Computed values

* Ga vacancy near the interface between Al2SiO5 and GaN(0001), 4.1 Å into the GaN from interface 2, the N face, (000-1), of GaN against Al2SiO5, at a site bonded to 4 N: HSE06 (remark: one site in one model; this method missed its lab check) isotropic 14N hyperfine parameter at the most spin-polarized atom in charge state -2 37.1 MHz